DFT results

crystal & space group & method & volume [Å³/atom] \\
\hline
PbCdSSe & P3m1 & r²SCAN & 28.4 \\